Computed values

BaRh2Ge2 [I4/mmm, no. 139] was studied in r2SCAN, where its cell volume per atom equals 21 Å³ per atom.
SrZnSn [P63/mmc, no. 194] was studied in PBE, where its cell volume per atom equals 29 Å³ per atom.
ordered BaSb0.5As0.5 [P212121, no. 19] was studied in r2SCAN, where its cell volume per atom equals 40 Å³ per atom.
Within r2SCAN, Mo4CoB3 [I4/mcm] is found to have a cell volume per atom of 11 Å³ per atom.
AcFeO3 [Pnma, no. 62] was studied in PBE+U, where its cell volume per atom equals 13 Å³ per atom.
HfIBr [Pnma, no. 62] was studied in r2SCAN+rVV10, where its cell volume per atom equals 28 Å³ per atom.
Within PBE, RhAl2 [Fm-3m, no. 225] is found to have a cell volume per atom of 17 Å³ per atom.
LiHCO3 [Cc, no. 9] was studied in HSE06, where its cell volume per atom equals 10 Å³ per atom.